formula  symmetry  case  method  remark  substitution energy [eV]
tetragonal Cu2TlTe2  I4/mmm  Cd_Cu center, 1-in-10 replacement  DFT-LDA  doubtful: it includes the strain energy of another functional's geometry  0.1
lautite (CuAsS)  Pnma  Co_Cu center, 1-in-8 replacement  MACE-MPA-0 (machine-learned potential)  -  0.4
trigonal InGa4AlP6  P3m1  Fe_Ga center (site 1 of 4), 1-in-12 replacement  r2SCAN meta-GGA  -  1.5
trigonal Hg4Se3Te  P3m1  In_Hg center (site 1 of 4), 1-in-16 replacement  r2SCAN+D3(BJ)  doubtful: it includes the strain energy of another functional's geometry  -0.5